HSE06 on r²SCAN geometries predicts that an In atom (bonded to 6 O at 2.06 to 2.30 Å) in amorphous In-Ga oxide (In:Ga = 2:1) (defect-free, quenched sample 3) (remark: such values missed their lab check, which had only other elements; a learned potential made the glass) has a ¹¹⁵In quadrupolar coupling constant C_Q of -99 MHz. DFT-r2SCAN predicts that an In atom (neighbours O at 2.03, 2.12 and 2.19 Å; H at 1.78 Å; nearest metal Zn at 3.30 Å; 1.78 Å from the defect) at an O vacancy holding one H (charge +1; as H on metal; the missing O was bonded to 4 In; nearest metals In at 2.0 Å, In at 2.4 Å, In at 2.5 Å, In at 2.7 Å and Zn at 3.1 Å) in amorphous In-Zn-O with In:Zn = 5:1 (remark: such values missed their lab check, which had only other elements; a learned potential made the glass) has a ¹¹⁵In quadrupolar coupling constant C_Q of -367 MHz and a quadrupolar asymmetry of 0.33.